First-principles data

DD-RSH-CAM predicts that the aluminum interstitial in zinc-blende ZnS (F-43m, no. 216) (remark: a lower state may be missing; the guest may have taken a host atom's site; this method missed its lab check) has a transition level ε(+1/-1) measured from the VBM of 3.74 eV and a transition level ε(+1/-1) measured down from the CBM of 0.35 eV.

optB88-vdW on rev-vdW-DF2 geometries predicts that an ordered monolayer of the alcohol C4H10O (R-OH → RO* + ½ H2, R = butyl) on bare Au(111) (4.58 molecules per nm², 1 per cell) (remark: this kind of calculation missed its lab check; such changes were mostly too negative; noisy by about 0.05 eV; without the herringbone reconstruction) has a work function shift ΔΦ on coating of -0.87 eV.

r²SCAN predicts that an O atom (bonded to 1 Ga and 3 Zn at 1.86 to 2.13 Å) in amorphous Ga-Zn oxide (Ga:Zn = 1:2) (defect-free, quenched sample 3) (remark: such values missed their lab check; a learned potential made the glass) has a ¹⁷O QCC (C_Q) of 2.71 MHz and a quadrupolar asymmetry parameter η_Q of 0.79.

PBEsol on HSE06 geometries gives substitutional calcium on the aluminum site next to the hydrogen interstitial in wurtzite aluminum nitride (P63mc, no. 186) (charge +1, spin 1/2, about C1 symmetry, nucleus: Al with 4 N at 1.85 to 1.94 Å, 1.94 Å from the atom with the most spin) (remark: the isotropic part lacks core polarization) an isotropic hyperfine parameter a for ²⁷Al of -15.5 MHz and a ²⁷Al anisotropic hyperfine constant b (A∥ = a + 2b) of 0.73 MHz.